Computed values

According to DFT-PBEsol, a (100) slab of Sr2TiSnO6 [I4/m, no. 87] (8.4 Å film) has a mean distance to the nearest neighbour of 2.036 Å, a distance between the film's outermost nuclei of 7.784 Å and a shortest distance between two atoms of 1.753 Å.
According to DFT-PBEsol, a film with its surfaces parallel to the (100) planes of TiSi2 (about 7 Å thick, with Zr for the outermost Ti) has a mean distance to the nearest neighbour of 2.493 Å, a height between the outermost atoms of 6.196 Å and a distance from a replaced site to the nearest atom of the rest of the film of 2.598 Å.
At the DFT-PBEsol level, the (11-20) surface of CdZn4Se5 [R3m] (8.1 Å film) shows a mean distance to the nearest neighbour of 2.418 Å, a distance between the film's outermost nuclei of 7.035 Å and a shortest distance between two atoms of 2.383 Å.
At the DFT-PBEsol level, a (100) slab of BaCu2PAs [I4mm, no. 107] (6.1 Å film) shows a mean distance to the nearest neighbour of 2.482 Å, a distance between the film's outermost nuclei of 4.484 Å and a shortest distance between two atoms of 2.203 Å.
According to DFT-PBEsol, the (11-20) surface of KYF4 [R-3m] (7.9 Å film) has a mean distance to the nearest neighbour of 2.236 Å, a distance between the film's outermost nuclei of 6.346 Å and a shortest distance between two atoms of 2.107 Å.
According to DFT-r2SCAN, a (11-20) slab of InAl2N2P [P3m1, no. 156] (6.9 Å film) has a mean distance to the nearest neighbour of 1.963 Å, a distance between the film's outermost nuclei of 6.251 Å and a shortest distance between two atoms of 1.810 Å.
According to DFT-r2SCAN, a (100) slab of TiPtSi2 [Pmn2_1, no. 31] (4.0 Å film) has a mean distance to the nearest neighbour of 2.448 Å, a distance between the film's outermost nuclei of 2.286 Å and a shortest distance between two atoms of 2.409 Å.
According to PBE+D3(BJ), a 2D form of ordered AlSe0.5S0.5 [R3m, no. 160] (2 layers) has a mean distance to the nearest neighbour of 2.385 Å, a height between the outermost atoms of 12.83 Å and a mean spacing of the layers of 8.005 Å.
According to DFT-PBE, a (010) slab of ordered Ge2.5Si1.5C [Cm, no. 8] (3.7 Å film) has a mean distance to the nearest neighbour of 2.073 Å, a distance between the film's outermost nuclei of 3.552 Å and a shortest distance between two atoms of 1.804 Å.
According to PBE+D3(BJ), a 2D form of ordered W0.5Mo0.5Se2 [Cc, no. 9] (1 layer) has a mean distance to the nearest neighbour of 2.534 Å, a height between the outermost atoms of 3.364 Å, a lattice constant a of 5.691 Å and a lattice constant b of 6.572 Å.
According to DFT-PBEsol, a (11-20) slab of delafossite PdCoO2 (8.4 Å film) has a mean distance to the nearest neighbour of 1.885 Å, a distance between the film's outermost nuclei of 7.019 Å and a shortest distance between two atoms of 1.806 Å.
According to DFT-r2SCAN, a (10-10) slab of ThRhGa [P-62m, no. 189] (12.3 Å film) has a mean distance to the nearest neighbour of 2.728 Å, a distance between the film's outermost nuclei of 10.93 Å and a shortest distance between two atoms of 2.611 Å.